According to the study of adsorption in HSE06 (starting from r²SCAN+rVV10's structures), Ni$_{12}$In$_6$TaTe$_{12}$(010) surface (#11) has an E$_{ads}$(C) from HSE06 of 3.74 eV.